Simulation summary

CsNa2Sb (R3m) was studied in r2SCAN, where its formation energy equals -0.54 eV/atom.
Within PBEsol, the Ag-Cu compound Ag7Cu (R-3m) (-2% biaxial strain in the (0001) plane) is found to have a cell volume per atom of 15.7 Å³/atom.
Within HSE06, RbKNaBi (P63mc) is found to have a calculated lowest direct band-gap energy E_dir of 0.368 eV and a median ħω of optical transitions of 2.726 eV.
Ta2Ga2O2BrCl7 (P1) was studied in HSE06, where its calculated band gap equals 2.50 eV.
VOF2 (vanadium oxydifluoride) (C2/c) was studied in v2-sregTM, where its net spin moment equals 0.25 μ_B/atom.
SrAuAl2Ge (strontium gold aluminum germanide) (I4mm) was studied in PET-OMAD-S (machine-learned potential), where its cell volume per atom equals 20.5 Å³/atom.
Within TPSS, Y2Pt3Pd3 (Pmmm) (+3% biaxial strain in the (001) plane) is found to have a density of states N(E) averaged over approximately EF ± 0.2 eV of 0.698 states/eV per atom.
PtSn2Ta2S10 (platinum tin tantalum sulfide) (P-3m1) (on the lattice of PtSn2V2S10) was studied in HSE06+D3(BJ), where its density of states N(E) averaged over approximately EF ± 0.4 eV equals 0.185 states/eV per atom.